Calculated properties

[r2SCAN+rVV10] amorphous AlN, reaction Al-N + H2O → Al-OH + H-N of one molecule with one Al-N bond, at one 1.87 Å bond picked as typical, with the attacked Al bonded to 4 N, and the leaving N to 3 Al at angles of 110° and 114° to the bond, in the product (remark: a learned potential made the glass; other bonds change too; the molecule falls apart with no barrier; the attacked bond doesn't fully break): r(Al_attacked–N_leaving) = 1.99 Å, d(Al–O) between the attacked atom and the O from the molecule = 1.86 Å, distance between the attacking molecule's oxygen and the transferring hydrogen = 2.18 Å, separation between the departing nitrogen and the hydrogen being transferred = 1.03 Å
[r2SCAN+rVV10] amorphous Al3O3N, reaction Al-N + H2O → Al-OH + H-N of one molecule with one Al-N bond, at one 1.82 Å bond picked as typical, with the attacked Al bonded to 2 O and 2 N, and the leaving N to 4 Al at angles of 106°, 115° and 127° to the bond, with the molecule beside it, before it reacts (remark: a learned potential made the glass; other bonds change too): r(Al_attacked–N_leaving) = 1.80 Å, d(Al–O) between the attacked atom and the O from the molecule = 3.39 Å, distance between the attacking molecule's oxygen and the transferring hydrogen = 1.02 Å, separation between the departing nitrogen and the hydrogen being transferred = 3.28 Å